Task: estimate the mBEEF result for Ta4SnC2Te (space group P-6m2, #187).
Answer: average volume per atom 15.5 Å3/atom

Task: estimate the PBEsol result for Hf2Si6C7Ge (space group R3m, #160).
Answer: ΔE_f -0.01 eV/atom

Task: estimate the SevenNet-l3i5 (machine-learned potential) result for Ti5NbCo6 (space group Immm, #71) (remark: doubtful: it relaxed to a cell whose proportions differ from the given one's by over 8%).
Answer: ΔE_f -0.38 eV/atom

Q: What does LDA give for RuCo6Ag3 (space group P3m1, #156) (uniaxially strained by +3.6% along [1-100])?
A: The D(E) averaged from about 0.2 eV below to about 0.2 eV above E_F is 0.895 states/eV per atom, the spin polarisation near the Fermi level is -34.55 % and the largest on-site spin moment is 1.632 μB.

Q: What does PBEsol give for a nanosheet of Ge3TeSeS4 (at the lattice parameters of Sn3TeSeS4)?
A: The calculated minimum direct band gap is 0.321 eV.

Task: estimate the HSE06 result for SnPd4In (space group Cmmm, #65) (remark: without LO-TO splitting).
Answer: highest Γ-point phonon frequency 189 cm-1

Task: estimate the r²SCAN result for Ta2Nb2VC5 (space group R3m).
Answer: D(E) averaged from about 0.2 eV below to about 0.2 eV above E_F 0.376 states/eV per atom

Q: What does PBEsol give for Ti2ZrTaW4Si4 (space group Amm2, #38) (at the lattice parameters of Hf2ZrTaW4Si4)?
A: The Debye temperature from elastic constants is 413.4 K.

Q: What does HSE06 give for Cs2TlPO4 (space group Imm2, #44)?
A: The calculated minimum direct band gap is 4.909 eV and the median optical transition energy E_med is 11.91 eV.

Q: What does TM give for atokite (Pd3Sn)?
A: The ΔE_f is -0.59 eV/atom.

Q: What does optPBE-vdW give for Li4H16PN3C4O12 (space group P1) (remark: doubtful: it includes the strain energy of another functional's geometry)?
A: The ΔE_f is -0.77 eV/atom.

Q: What does PBEsol give for V3Mn4Si (space group R-3m, #166) (uniaxially strained by +2% along [1-100])?
A: The average volume per atom is 11.3 Å3/atom.